Simulation summary

When AlNi6Mo5 (Immm) is calculated with r²SCAN, the softest optical mode frequency at q = 0 (negative if unstable) is 104.8 cm⁻¹. When Zn2OS (I-42d) is calculated with PET-MAD-S 1.6 (machine-learned potential), the softest optical mode frequency at q = 0 (negative if unstable) is 101.3 cm⁻¹. When Zn4MgSeTe4 (R3m) is calculated with PET-OMat-S+D3(BJ) (machine-learned potential), the softest optical mode frequency at q = 0 (negative if unstable) is 24.66 cm⁻¹. We ran SevenNet-0+D3(BJ) (machine-learned potential) on GeAs2O7 (P63/m) and found that its softest optical mode frequency at q = 0 (negative if unstable) is -25.41 cm⁻¹. We ran GGA-PBEsol on B4NPAs2 (P-4m2) and found that its softest optical mode frequency at q = 0 (negative if unstable) is 54.83 cm⁻¹, its optical absorption threshold at 10 per micron is 3.523 eV, its reflectance R at λ = 589 nm is 28.56 %, its refractive index n (λ = 589 nm) is 3.289, its k (589 nm) is 0.141 and its refractive index n (λ = 193 nm) is 3.479. When U2OsC2 (I4/mmm) (+3.6% biaxial strain in the (001) plane) is calculated with r²SCAN (remark: doubtful), the softest optical mode frequency at q = 0 (negative if unstable) is 78.42 cm⁻¹. We ran PET-MAD-S 1.6 (machine-learned potential) on Zn6Si2NF (Fm-3m) and found that its softest optical mode frequency at q = 0 (negative if unstable) is -184.1 cm⁻¹. We ran PET-OMat-S (machine-learned potential) on ScCu4P2 (P42/mnm) and found that its softest optical mode frequency at q = 0 (negative if unstable) is 90.54 cm⁻¹. We ran vdW-DF2 on Bi5InCa2 (I4/mmm) and found that its softest optical mode frequency at q = 0 (negative if unstable) is 28.32 cm⁻¹. When C2N2O6S2 (C2/c) (at 3 GPa) is calculated with r2SCAN+D3(BJ), the softest optical mode frequency at q = 0 (negative if unstable) is 70.13 cm⁻¹. We ran PET-OMat-S (machine-learned potential) on AlNiWTa (F-43m) and found that its softest optical mode frequency at q = 0 (negative if unstable) is 150.1 cm⁻¹. When TaPd5Si (P4/mmm) is calculated with PET-OMat-S (machine-learned potential), the softest optical mode frequency at q = 0 (negative if unstable) is 103.2 cm⁻¹.